Computed values

At the r2SCAN ΔSCF on HSE06+D3(BJ) geometries level, an O atom (bonded to 3 Hf at 1.99 to 2.18 Å; 3.2 Å from the defect's centre; 6.3 Å into the amorphous HfO2 from the other interface) at an O vacancy (charge +2; 6.4 Å into the amorphous HfO2 from the interface) in a stack of monolayer WSe2 capped with amorphous HfO2 (remark: atoms' shifts narrowly missed their lab check; one small model of the interface; includes a wider rearrangement of the stack; an unsure alignment; atoms move off their sites; the defect has rebonded away from its first site) shows an O 1s BE shift vs. the same atom without the defect of 0.50 eV.
At the r2SCAN ΔSCF on HSE06 geometries level, an added O atom (bonded to 4 Ga at 1.98 to 2.22 Å; 1.4 Å into the GaN from the interface at the Ga face (0001) of GaN) at an N vacancy with added O (charge 0; spin moment 1 μB; 1.4 Å into the GaN from the interface at the Ga face (0001) of GaN) in a stack of polar-oriented GaN with SiO2 overlayers (remark: atoms' shifts narrowly missed their lab check; one small model of the interface; the mean of any spin-split line; includes this model's interface dipole) shows an O 1s chemical shift from the average binding energy in the bulk-like region of the amorphous SiO2 in the absence of the defect of -0.24 eV.
At the PBEsol ΔSCF on HSE06 geometries level, an O atom (bonded to 2 Al at 1.79 to 1.80 Å and 1 Zn at 1.92 Å; bonded to the added Zn; 2.4 Å into the amorphous Al2O3 from the interface) at Zn on Al's site (charge -1; 2.1 Å into the amorphous Al2O3 from the interface) in a stack of all-amorphous Al2O3-on-InGaZn4O7 stack (remark: atoms' shifts narrowly missed their lab check; one small model of the interface) shows an O 1s chemical shift from the average binding energy in the bulk-like region of the amorphous Al2O3 in the absence of the defect of -0.17 eV, an initial-state part of ΔEB(O 1s) w.r.t. the mean EB of interior sites in amorphous Al2O3 with the defect absent of 0.17 eV and a final-state contribution to the O 1s core-level shift relative to the mean line inside defect-free amorphous Al2O3 of -0.34 eV.
According to HSE06 ΔSCF, an O atom (bonded to 3 Hf at 2.15 to 2.60 Å and 1 In at 2.18 Å; 2.3 Å from the defect's centre; 0.4 Å into the amorphous HfO2 from the interface) at an O vacancy (charge +2; at the interface) in a stack of all-amorphous HfO2-on-In2O3 stack (remark: atoms' shifts narrowly missed their lab check; one small model of the interface; includes a wider rearrangement of the stack) has an O 1s BE shift vs. the same atom without the defect of 0.63 eV.